Simulation summary

Within RPBE ΔSCF on r2SCAN+rVV10 geometries, a surface Mo atom (bonded to H, 2 O and 10 Mo; 1.1 Å below the adsorbate-free surface's top heavy atom) beside adsorbed atomic H on Mo(110), with half a layer of O in threefold hollows (2×1) (coverage 0.89 per nm²) is found to have a core-level Mo 3d5/2 binding energy (from the Fermi level, calibrated to one measured line) of 228.27 eV and a core-level Mo 3d5/2 binding-energy shift (relative to the substrate's own line) of 0.37 eV.